Calculated properties

| crystal | case | functional | remark | result |
|---|---|---|---|---|
| AlN(0001) with three NH₂ and one NH₃ per four surface Al atoms | Hf(NO3)4 adsorbed, 1.00 nm² supercell | r2SCAN+rVV10 | the adsorbed molecule has a nearly broken bond; the polar slab has an unscreened field | shortest distance from the molecule's Hf to the surface's N 2.34 angstrom; shortest distance from the molecule's O to the surface's H 1.73 angstrom; maximum Hf-O bond strain in the molecule on adsorption 96 %; sum of the Bader net atomic charges over the adsorbed molecule -0.34 e |
| a-Si₃N₄ surface at coverages of 4.3 nm⁻² for F and 4.3 nm⁻² for NH | HfCl4 adsorbed, 1.16 nm² supercell | r2SCAN+rVV10 | one patch of a glass that a learned potential made; the slab has a lower form | shortest distance from the molecule's Hf to the surface's N 2.38 angstrom; shortest distance from the molecule's Cl to the surface's H 2.40 angstrom; sum of the Bader net atomic charges over the adsorbed molecule -0.06 e |